Calculated properties

Crystal	Space group	Method	Magnetization M [μB per atom]
CaMgTe2	I-42d	r2SCAN+rVV10	0.00